formula & space group & theory & result & measured \\
\hline
YFeCo3B & P6/mmm & DFT (r2SCAN) & density 7.31 g/cm³; energy above competing phases 74 meV/atom; cohesive energy 5.11 eV/atom; states at Fermi level 0.69 per eV per atom & - \\
Sc2Mn3Fe & Cmcm & DFT (r2SCAN) & energy of formation -0.07 eV per atom & - \\
murdochite-type Ni6MnO8 & - & r2SCAN+U & density 6.14 g/cm³; energy above competing phases 1 meV/atom & - \\
L12 ZrRh3 & - & DFT (r2SCAN) & net moment 0.00 μB per atom & - \\
In2AlSb3(010) surface & Imm2 & r2SCAN+rVV10 & surface energy 0.57 J/m² & - \\
BaCaMgP2 & Cmc21 & hybrid DFT (HSE06) & calculated band gap 1.42 eV & - \\
Heusler Cu2TiIn & Fm-3m & DFT (r2SCAN) & bulk modulus 135 GPa & - \\
CaIn & Pm-3m & DFT (r2SCAN) & shear modulus 22 GPa; Young's modulus 56 GPa & - \\
Ba3CrO5 & I4/mcm & DFT (r2SCAN) & net moment 0.00 μB per atom & - \\
lead(II,IV) oxide & Pbam & r2SCAN+rVV10 & energy of formation -1.18 eV per atom & Pb3O4 (tetragonal, P42/mbc): formation enthalpy = -734.7 kJ/mol (298 K) \\
Na3LaO3 & P-31m & DFT (r2SCAN) & density 3.87 g/cm³; energy above competing phases 131 meV/atom; cohesive energy 4.34 eV/atom & - \\
inverse Heusler Mn2CoSi & F-43m & DFT (r2SCAN) & largest atomic moment 3.08 μB; magnetisation 0.78 T; size of the spin polarisation at Fermi level 100 % & - \\